Calculated properties

A sheet of ordered Ga0.5Al0.5Se0.5S0.5 (bilayer, 180° twist, Se on top of Se) was studied in PBEsol+D3(BJ), where its binding energy per unit area between the two layers equals 0.433 J/m2.
A sheet of BSe (two monolayers stacked with a 180° twist, selenium over hollow sites) was studied in r2SCAN+D3(BJ), where its binding energy per unit area between the two layers equals 0.274 J/m2.
Within rev-vdW-DF2, a sheet of NbS2H (double layer, interlayer rotation 180°, S at the Nb top site) is found to have a binding energy per unit area between the two layers of 0.342 J/m2.